* PdCu2Al3 in P4/mmm: PBEsol frequency of the lowest Γ-point optical mode (negative values denote imaginary frequencies) 99.04 cm⁻¹
* HfPd5 in Cmmm, on the lattice of TiPd5: HSE06 frequency of the lowest Γ-point optical mode (negative values denote imaginary frequencies) 118.9 cm⁻¹
* GaScIn$_2$N$_4$ in Cm, No. 8, -2% biaxial strain in the (100) plane: MACE-MPA-0 (machine-learned potential) frequency of the lowest Γ-point optical mode (negative values denote imaginary frequencies) 106.1 cm⁻¹
* CdHgZn$_2$S$_4$ in P-42m, No. 111: Hartree-Fock+SOC frequency of the lowest Γ-point optical mode (negative values denote imaginary frequencies) 50.84 cm⁻¹
* AgCr$_4$NiS$_8$ in F-43m, No. 216: PBEsol (remark: doubtful) frequency of the lowest Γ-point optical mode (negative values denote imaginary frequencies) 95.73 cm⁻¹
* KAgZn3O4 in Cm, +1.6% biaxial strain in the (010) plane: r2SCAN frequency of the lowest Γ-point optical mode (negative values denote imaginary frequencies) -44.38 cm⁻¹
* MgScZr in I4mm, No. 107: PET-MAD-S 1.6 (machine-learned potential) frequency of the lowest Γ-point optical mode (negative values denote imaginary frequencies) 167.8 cm⁻¹
* Ag$_2$HfAs$_2$ in P-3m1, No. 164: PET-OMat-S (machine-learned potential) frequency of the lowest Γ-point optical mode (negative values denote imaginary frequencies) 62.99 cm⁻¹
* wurtzite zinc sulphide in P6$_3$mc, No. 186, +6.75% shear strain between [1-100] and [0001]: r2SCAN frequency of the lowest Γ-point optical mode (negative values denote imaginary frequencies) 71.81 cm⁻¹
* ZrNbMoP3 in R3, on the lattice of TaNbMoP3: PET-MAD-S 1.6 (machine-learned potential) frequency of the lowest Γ-point optical mode (negative values denote imaginary frequencies) 182.6 cm⁻¹
* D019 MoIr$_3$, -0.75% biaxial strain in the (0001) plane: r2SCAN frequency of the lowest Γ-point optical mode (negative values denote imaginary frequencies) 104.6 cm⁻¹
* Ga$_3$AlN$_2$As$_2$ in P3m1, No. 156: HSE06 frequency of the lowest Γ-point optical mode (negative values denote imaginary frequencies) 51.17 cm⁻¹
* NaTbO$_2$ in I4$_1$/amd, No. 141, +1% biaxial strain in the (001) plane: r2SCAN frequency of the lowest Γ-point optical mode (negative values denote imaginary frequencies) 90.25 cm⁻¹
* V3S5Se in P3m1, on the lattice of Mo3S5Se: rVV10 frequency of the lowest Γ-point optical mode (negative values denote imaginary frequencies) 19.53 cm⁻¹
* HfPtPdZn in I-4m2: r2SCAN frequency of the lowest Γ-point optical mode (negative values denote imaginary frequencies) 106.4 cm⁻¹
* Ba$_4$Cu in Pm-3m, No. 221, on the lattice of Ba4Pt: vdW-DF-C09 frequency of the lowest Γ-point optical mode (negative values denote imaginary frequencies) 23.97 cm⁻¹